Calculated properties

Calculations on PtAgRu4 in P4/mmm with DFT-PBE yield a formation energy of 1.29 eV/atom.
With PET-OMAD-S (machine-learned potential), we obtain for HfZrSi4N8 in Pm a formation energy of -1.20 eV/atom.
With rev-vdW-DF2, we obtain for In4NI in P3m1 a formation energy of 0.05 eV/atom.
Calculations on PbCaZrSnO6 in F-43m with DFT-PBEsol yield a formation energy of -2.38 eV/atom.
With DFT-PBE, we obtain for Sr2ZrOsO6 in P4/mmm (remark: doubtful: it includes the strain energy of another functional's geometry) a formation energy of -2.45 eV/atom.
Calculations on AlInO3 in R3c with DFT-PBEsol yield a formation energy of -2.36 eV/atom.
With DFT-PBE, we obtain for fluorite-type PtSn2 a formation energy of -0.37 eV/atom.
Calculations on W2In2GaC in Amm2 with DFT-PBE (remark: doubtful: it includes the strain energy of another functional's geometry) yield a formation energy of 0.43 eV/atom.
Calculations on VMoO5 in I4mm with LAK (remark: doubtful: it includes the strain energy of another functional's geometry) yield a formation energy of -2.24 eV/atom.
With DFT-r2SCAN, we obtain for Ba2RuTaO6 in P4/mmm (remark: doubtful: it includes the strain energy of another functional's geometry) a formation energy of -2.75 eV/atom.
Calculations on NbBGe2 in P3m1 with DFT-PBEsol yield a formation energy of 0.23 eV/atom.
Calculations on YLuO3 in P6_3/mmc with MACE-MPA-0 (machine-learned potential) yield a formation energy of -3.72 eV/atom.
With PET-OMAD-S+D3(BJ) (machine-learned potential), we obtain for AuInCl4 in C2/m a formation energy of -0.70 eV/atom.
With MS2, we obtain for cubic BaFeO3 (remark: doubtful: it includes the strain energy of another functional's geometry) a formation energy of -2.11 eV/atom.
With PBE+D3, we obtain for AlN in Fm-3m a formation energy of -1.33 eV/atom. Experiment gives AlN (P63mc) a formation enthalpy of -76.1 kcal/mol (298 K, dissociation pressure).
With DFT-PBE, we obtain for Ti5VC4 in P-3m1 (remark: doubtful: it includes the strain energy of another functional's geometry) a formation energy of -0.66 eV/atom.